First-principles data

Mo3SnTe8 (P-6m2)
functional: r²SCAN
remark: doubtful: it includes the strain energy of another functional's geometry
E_f: -0.18 eV/atom